Calculated properties

Compound  Case  Theory  Remark  Harmonic wavenumber (intensity-weighted mean) [cm-1]
α-cristobalite SiO2(101) with 4.9 single silanols per nm²  band of the antisymmetric C-H stretch of CH3 bonded to Si (6 modes per cell) at the reacting site before the step O-SiMe3* + ZrCl4 → O-ZrCl3* + SiMe3Cl (earlier: SiMe3(NMe2) binds at O-H and loses NMe2 as HNMe2), 1.6 nm² cell  rev-vdW-DF2  such values missed their lab check in r2SCAN+rVV10  3010